First-principles data

Ga1 Ni4 Pt4(100) [#139], 7.8 Å slab by r2SCAN meta-GGA (remark: doubtful) -> surface energy σ 2.29 J/m^2
HfCo6Zn5 [Cmmm], (010) surface, 18.2 Å film by HSE06 hybrid DFT (remark: doubtful: it includes the strain energy of another functional's geometry) -> surface energy σ 1.93 J/m^2
TiAu2Cu [P4/mmm], (110) surface, 6.3 Å film by PET-OMat-S (machine-learned potential) -> surface energy σ 1.29 J/m^2
Ge1 Ni1 V1(010) [#62], 7.2 Å slab by PET-OMat-S (machine-learned potential) -> surface energy σ 2.13 J/m^2